DFT results

clean (110) surface of molybdenum, reaction [C5H7O2]* + Mo(CO)6 → [C5H7O2]Mo(CO)5* + CO at a full inhibitor layer of acetylacetone (enol) (bound by Hacac → C5H7O2* + ½ H2; 3.3 per nm²), less one molecule per cell,, slab cell with a surface area of 1.54 nm² by r2SCAN+rVV10 (remark: not checked against measurements; other bonds change too) -> adsorbed-product state energy with respect to the isolated reactants -1.95 eV, reaction energy from the separated reactants to the separated products -1.96 eV
gas-phase EI fragmentation As(CF3) + e⁻ → [CF3]⁺ + As + 2e⁻ by r2SCAN-D4//ωB97X-D3(BJ) (remark: not checked against measurements) -> thermodynamic threshold energy at 0 K 11.40 eV
hafnium zirconate (HfZrO4) (Pc, no. 7), indium diffusing interstitially, an ordered alloy, path: the lowest for long-range travel along one line, charge +3 by r2SCAN (remark: depends on the cell's size; a rival form or path lies close; not checked against measurements) -> minimum eigenvalue of ΔPij = Pij(saddle) − ⟨Pij(ground state)⟩, averaged over orientations, P being the elastic dipole tensor (positive for expansion) -13.6 eV, ΔP2 (ΔP1 ≤ ΔP2 ≤ ΔP3), principal values of the saddle-point elastic dipole minus the orientation-averaged ground-state dipole, positive = expansive -0.1 eV, largest principal value of the saddle-point elastic dipole tensor relative to the orientationally averaged ground-state dipole tensor (positive for lattice expansion) 12.7 eV
rutile TiO2 with 2 Ti replaced by La and 1 oxygen vacancy in a supercell of 8 formula units, lowest-energy ordering identified, epitaxial (001) film strained biaxially by -2%, P1, parent rutile axes with a ≤ b by PBEsol (remark: the same calculation in r2SCAN+rVV10 missed its lab check; the rutile cell is partly reconstructed; r2SCAN+rVV10 missed a lab check of how strain shifts anatase's soft mode; undoped rutile TiO2 comes out much too soft) -> wavenumber of the soft transverse optical phonon polarised along a 209 1/cm, frequency of the b-polarised soft phonon 221 1/cm, c-axis soft-mode frequency 120 1/cm, fractional soft-mode contribution to ε_ion along a 0.11, fraction of the b-axis ionic permittivity due to the soft mode 0.18, relative contribution of the soft mode to the lattice dielectric constant along c 0.11
clean Si(100)-p(2×2) surface with asymmetric dimers, surface Si atom (bonded to 4 Si, and to Si of the adsorbate; 1.7 Å below the adsorbate-free surface's top heavy atom) beside reacted SiCl2 (split into ClSi (on Si) and Cl (on Si)), surface coverage 0.85 nm⁻² by r2SCAN on r2SCAN+rVV10 geometries (remark: other products may be lower) -> ground-state Bader charge of Si -0.37 e, Bader charge on Si in the core-hole state, including the charge of the hole -1.41 e
gaseous GaH3(NCMe), name: (acetonitrile)trihydridogallium by ωB97X-D3(BJ) -> Ga partial atomic charge (Hirshfeld) 0.23 e, charge from Hirshfeld population analysis on each terminal H bound to the central Ga -0.15 e, Hirshfeld charge on the acetonitrile ligand 0.24 e
the gas-phase reaction In(NH2) → In + NH2 by ωB97M(2)//PBE0-D3(BJ) (remark: not checked against measurements; spin-orbit coupling is treated only roughly) -> bond dissociation enthalpy, ΔH_298 303.1 kJ mol⁻¹
reaction Ti(N(CH3)2)4(g) + 3 Al(CH3)3(g) → Al3Ti(s) + 4 CH3NCH2(g) + 5/2 C2H6(g) + 4 CH4(g) by RPBE//rev-vdW-DF2 (remark: this method missed its lab check, putting depositions too far uphill) -> ΔE_elec of reaction -0.27 eV, ΔG_rxn (200 °C, each gas at 1 bar) -3.66 eV, ΔG_rxn (300 °C, each gas at 1 bar) -4.33 eV, ΔG_rxn (400 °C, each gas at 1 bar) -4.99 eV
gaseous AlH2(OMe)⁺, doublet, cation of: dihydrido(methoxo)aluminium by ωB97X-D3(BJ) -> vibrational zero-point energy 1.405 eV, minimum harmonic frequency ω_min 79 1/cm, highest harmonic frequency ω_max 3187 1/cm
the gas-phase reaction VBr4 + NH3 → VBr3(NH2) + HBr by ωB97M(2)//ωB97M-V (remark: not checked against measurements; the barrier from the reactants' complex may be much higher) -> apparent enthalpy barrier of the single step at 298 K, relative to infinitely separated reactants 82.3 kJ mol⁻¹
polar orthorhombic (Pca21) ZrO2 with Sr on 3.12% of the cation sites and compensating vacancies on 1.56% of the O sites, clamped to the polar phase's (111) plane at +1% biaxial strain, in its own lowest orientation, one quasi-random Zr31SrO63 cell by r2SCAN+rVV10 -> effective coordination number of Sr 6.3, average bond length lav of Sr 2.450 Å, effective coordination number of Zr 6.6, average bond length lav of Zr 2.148 Å, effective coordination number of O 3.3, average bond length lav of O 2.149 Å
β phase of the clean GaAs(001)-c(4×4) surface, reaction Al(CH3)3(g) → Al(CH3)2* + CH3* (dissociative adsorption) at the two atoms of one dimer (bare As and bare As), middle dimer in its block, cell area 1.28 nm² by r2SCAN+rVV10 -> r(Al-As), bond formed, in the product geometry 2.51 Å, r(C-As), bond formed, in the product geometry 1.96 Å
isolated neutral Ag–In diatomic system, spin treatment: unrestricted, state: lowest found by scalar-relativistic ωB97M-V (remark: unlike r2SCAN's) -> number of excess majority-spin electrons at a distance of 0.6 Å 2
SiF4 adsorbed on dried amorphous SiO2, with strained, exposed Si and 1.4 free OH per nm², coverage 0.69 per nm², reacted: split into SiF3 (on O) and F (on Si), 1 Si-F bond opened by rev-vdW-DF2//r2SCAN+rVV10 (remark: the same calculation in r2SCAN+rVV10 missed its lab check; one small patch, and a learned potential made the glass; the surface is metastable, as it has a lower form; other products may be lower) -> reactive adsorption energy E_ads vs. gas-phase adsorbate (more negative = stronger binding) -2.95 eV
breaking of the Ti-O bond by HCl(aq) in titanium silicate modeled as the cluster Ti(OH)3-OSi(OH)3, with 3 extra waters treated explicitly, 1 mol L⁻¹ preassembled etchant, metal first coordinates the incoming group by r2SCAN-D4/SMD//B3LYP-D4 (remark: this method missed its lab check; the metal has fewer neighbors than in many solids, so may react far more easily than its film; the metal may hold too few waters; ωB97M-V's barriers on metals are below measured ones; forms with a further bridge, which can be much lower, were left out) -> effective activation Gibbs energy at 25 °C (maximum rise above the lowest preceding minimum, reactants included) 34.1 kJ mol⁻¹, log₁₀(k_TST/s⁻¹) per bond (25 °C, [preassociated etchant] = 1 M) 6.8
P42/nmc-phase ZrO2 (tetragonal), coherent with the (111) plane of the polar phase at -1% biaxial strain, in its own most stable orientation by r2SCAN+rVV10 (remark: not checked against measurements) -> min(apc, bpc, cpc) 5.068 Å, intermediate pseudocubic lattice parameter 5.070 Å, longest pseudocubic axis 5.203 Å